DFT results

LAK on r2SCAN geometries run on a-InGaZnO4 (low density, 4.75 g/cc), O atom (bonded to 1 In and 2 Zn; 3.37 Å from the defect) at an O vacancy (charge +2; the missing O was bonded to 3 In and 1 Ga; nearest metals In at 2.4 Å, In at 2.6 Å, Ga at 2.7 Å, In at 3.0 Å and Zn at 3.6 Å) (remark: such values missed their lab check; a learned potential made the glass; the structure isn't a minimum in HSE06; includes a lasting rearrangement of the glass) finished: C_Q(¹⁷O) = 5.64 MHz